Computed values

C4H5IN2O (space group P-1), -1.5% biaxial strain in the (010) plane | rVV10 | harmonic average of the effective mass of holes over crystal directions 2.876 m₀ | strain energy Es 0.523 meV per atom | ⟨σ∥⟩ (tension positive) -0.497 GPa
C3H12GaN (space group R3m), at 2 GPa | DFT-LDA (remark: doubtful) | harmonic average of the effective mass of holes over crystal directions 1.293 m₀
ZrP2O6H2 (space group P-3m1), +1.6% biaxial strain in the (0001) plane | r2SCAN+D3(BJ) | harmonic average of the effective mass of holes over crystal directions 1.874 m₀ | strain energy Es 3.985 meV per atom | ⟨σ∥⟩ (tension positive) 3.410 GPa
FeC4O4 (space group Ibam) | r2SCAN+rVV10 | harmonic average of the effective mass of holes over crystal directions 2.742 m₀
c-Hf3N4 | GLLB-SC | harmonic average of the effective mass of holes over crystal directions 0.558 m₀
coesite (SiO2) (space group C2/c), -2.4% uniaxial strain along [001] | GGA-PBEsol | harmonic average of the effective mass of holes over crystal directions 3.365 m₀ | strain energy Es 2.679 meV per atom | tension-positive uniaxial stress -2.779 GPa
scheelite ErAsO4 | HSE | harmonic average of the effective mass of holes over crystal directions 1.817 m₀ | max. atomic spin moment ms 2.978 Bohr magnetons
Zn6SSe2Te3 (space group Amm2) | GGA-PBEsol | harmonic average of the effective mass of holes over crystal directions 0.202 m₀ | polycrystalline shear modulus in the Voigt-Reuss-Hill approximation 26.64 GPa | Hill-averaged Young's modulus 69.34 GPa | maximum zone-centre phonon frequency ω_max of the modelled cell 283.1 cm-1 | ΔE vs. Pmm2 order 0.549 meV per atom | ν_VRH 0.301
Mg4HgS2Te3 (space group Cm), on the lattice of Cd4HgS2Te3 | WC | harmonic average of the effective mass of holes over crystal directions 0.625 m₀
SrPb5Te6 (strontium lead telluride) (space group C2/m), +1.5% biaxial strain in the (001) plane | r²SCAN | harmonic average of the effective mass of holes over crystal directions 0.196 m₀ | strain energy Es 2.763 meV per atom | ⟨σ∥⟩ (tension positive) 0.835 GPa
MgNa2SnS4 (magnesium sodium tin sulfide) (space group P-42m), on the lattice of MgAg2SnS4 | r²SCAN (remark: doubtful: two programs disagree under PBEsol) | harmonic average of the effective mass of holes over crystal directions 1.701 m₀
Cd2MgZn3S6 (cadmium magnesium zinc sulfide) (space group Pm) | GGA-PBEsol | harmonic average of the effective mass of holes over crystal directions 0.457 m₀